Computed values

Task: estimate the DFT-HSE06 result for Gd2W3O12 (P213).
Answer: average volume per atom 23.3 A^3/atom

Q: What does phonons alone in r²SCAN, at 300 K give for Zr5Al2SiN (Cc, No. 9)?
A: The 300 K mean free path of conduction electrons is 1.6 nm and the electron-phonon resistivity ρe-ph at room temperature is 207.35 μΩ cm.

Q: What does r²SCAN+D4 give for the (10-10) surface of Li6BiTe2 (P-3m1)?
A: The workfunction is 3.81 eV.

Task: estimate the DFT-r2SCAN result for Cr4Al3B4 (Immm, No. 71).
Answer: formation energy per atom -0.36 eV atom⁻¹